## Pt<sub>2</sub>Ir<sub>4</sub>Rh<sub>3</sub> [C2/m, #12]
r2SCAN meta-GGA results
plasma frequency ω<sub>p</sub>: 6.63 eV
√⟨v_F²⟩: 4.57 ×10⁵ m/s
ρλ: 5.52 ×10⁻¹⁶ Ω m²
lowest free-carrier plasma energy: 6.13 eV
maximum plasma frequency: 6.97 eV
product of bulk resistivity and mean free path (ρ<sub>0λ</sub>) along the optimal axis: 5.03 ×10⁻¹⁶ Ω m²

## RuLaBN [P4/nmm, #129]
r2SCAN meta-GGA results
plasma frequency ω<sub>p</sub>: 4.66 eV
√⟨v_F²⟩: 5.14 ×10⁵ m/s
ρλ: 12.5 ×10⁻¹⁶ Ω m²
lowest free-carrier plasma energy: 1.72 eV
maximum plasma frequency: 5.57 eV
product of bulk resistivity and mean free path (ρ<sub>0λ</sub>) along the optimal axis: 8.79 ×10⁻¹⁶ Ω m²

## La2Ir4CuP3 [P-4m2]
r2SCAN meta-GGA results
plasma frequency ω<sub>p</sub>: 3.01 eV
√⟨v_F²⟩: 4.41 ×10⁵ m/s
ρλ: 24.7 ×10⁻¹⁶ Ω m²
lowest free-carrier plasma energy: 1.91 eV
maximum plasma frequency: 3.44 eV
product of bulk resistivity and mean free path (ρ<sub>0λ</sub>) along the optimal axis: 19.0 ×10⁻¹⁶ Ω m²

## Zn<sub>5</sub>Pd<sub>4</sub>Zr [P4/mmm, #123]
r2SCAN meta-GGA results
plasma frequency ω<sub>p</sub>: 4.93 eV
√⟨v_F²⟩: 6.05 ×10⁵ m/s
ρλ: 12.8 ×10⁻¹⁶ Ω m²
lowest free-carrier plasma energy: 3.35 eV
maximum plasma frequency: 5.55 eV
product of bulk resistivity and mean free path (ρ<sub>0λ</sub>) along the optimal axis: 10.0 ×10⁻¹⁶ Ω m²

## Al<sub>4</sub>Ga<sub>3</sub>AgBa<sub>2</sub> [P-4m2, #115]
r2SCAN meta-GGA results
plasma frequency ω<sub>p</sub>: 3.54 eV
√⟨v_F²⟩: 5.68 ×10⁵ m/s
ρλ: 24.5 ×10⁻¹⁶ Ω m²
lowest free-carrier plasma energy: 2.25 eV
maximum plasma frequency: 4.03 eV
product of bulk resistivity and mean free path (ρ<sub>0λ</sub>) along the optimal axis: 19.5 ×10⁻¹⁶ Ω m²

## Ca3Pd3Ag [Cmcm]
r2SCAN meta-GGA results
plasma frequency ω<sub>p</sub>: 3.63 eV
√⟨v_F²⟩: 5.60 ×10⁵ m/s
ρλ: 21.8 ×10⁻¹⁶ Ω m²
lowest free-carrier plasma energy: 3.47 eV
maximum plasma frequency: 3.83 eV
product of bulk resistivity and mean free path (ρ<sub>0λ</sub>) along the optimal axis: 19.1 ×10⁻¹⁶ Ω m²

## YMnRhSi2 [I-4m2]
r2SCAN meta-GGA results
plasma frequency ω<sub>p</sub>: 2.36 eV
√⟨v_F²⟩: 3.16 ×10⁵ m/s
ρλ: 30.3 ×10⁻¹⁶ Ω m²
lowest free-carrier plasma energy: 2.29 eV
maximum plasma frequency: 2.49 eV
product of bulk resistivity and mean free path (ρ<sub>0λ</sub>) along the optimal axis: 25.8 ×10⁻¹⁶ Ω m²

## InAg<sub>6</sub>Ca<sub>12</sub> [Im-3, #204]
r2SCAN meta-GGA results
plasma frequency ω<sub>p</sub>: 2.33 eV
√⟨v_F²⟩: 2.88 ×10⁵ m/s
ρλ: 28.5 ×10⁻¹⁶ Ω m²